Simulation summary

rocksalt SrSe; PBE0; clamped-ion dielectric permittivity ε(∞): 4.61 [experiment: electronic permittivity = 4.24]
scheelite-type PbWO4 (I41/a); B3LYP; clamped-ion dielectric permittivity ε(∞): 4.16 [experiment: electronic permittivity = 4.3 (single crystal, in the basal plane, 293 K, infrared reflectivity oscillator fit)]